First-principles data

At the HSE06 level, the (110) surface of RaSrCdSb2 (Cmc21) (9.4 Å film) shows a computed bandgap of 1.3 eV. At the GAM level, the (110) surface of tetragonal Cu2Ni3Co (P4mm) (7.0 Å thin film) shows a computed bandgap of 0.0 eV. At the PBEsol level, the (010) surface of monoclinic ZnMnF4 (P2_1/c) (4.8 Å thin film) (remark: not the ground state) shows a computed bandgap of 1.7 eV. According to HSE12, a 2D form of rhombohedral MgTe (R-3m) (4-layer-thick film) has a computed bandgap of 3.3 eV. When bulk MgTe (phase not stated) is measured, the band gap is 3.49 eV.